Calculated properties

| compound | symmetry | case | theory | remark | result |
|---|---|---|---|---|---|
| MgScNiCu | F-43m | - | MACE-MPA-0 (machine-learned potential) | - | shear modulus (VRH average) 33.93 GPa; Hill-averaged Young's modulus 88.76 GPa; elastic stiffness coefficient c11 107.3 GPa; elastic stiffness coefficient c12 61.96 GPa; elastic stiffness coefficient c44 44.43 GPa; Voigt-Reuss-Hill Poisson ratio ν_VRH 0.308 |
| tetragonal VRhZn | P4/nmm, #129 | -2% biaxial strain in the (001) plane | r²SCAN+D3(BJ)-ATM | - | mean atomic volume 13.1 Å³/atom |
| L12 PtPd3 | Pm-3m, #221 | -1% biaxial strain in the (001) plane | DFT (PBEsol) | without LO-TO splitting | top zone-centre optical mode 229 cm^-1 |
| rhombohedral BeCd3STe3 | R3m, #160 | - | PET-OMat-S (machine-learned potential) | without LO-TO splitting | top zone-centre optical mode 457 cm^-1 |